At the r²SCAN on HSE06 geometries level, a vacancy of O next to a vacancy of Zn in wurtzite ZnO (P63mc) (charge +1, spin 1/2, about C1 symmetry, nucleus: Zn with 4 O at 1.93 to 1.99 Å, 1.99 Å from the atom with the most spin) (remark: the isotropic part lacks core polarization) shows an a_iso(⁶⁷Zn) of -20.2 MHz and a b(⁶⁷Zn) (hyperfine convention A∥ = a + 2b) of -2.38 MHz.

According to r²SCAN on HSE06 geometries, interstitial N in InGaZnO4 (P2/m) (Ga and Zn ordered in rows, charge +2, spin 1/2, about Cs symmetry, nucleus: Zn with 3 O at 1.94 to 1.96 Å, 2.99 Å from the atom with the most spin, mean of 2 alike) (remark: the isotropic part lacks core polarization) has an a_iso(⁶⁷Zn) of 7.41 MHz and a b(⁶⁷Zn) (hyperfine convention A∥ = a + 2b) of 0.57 MHz.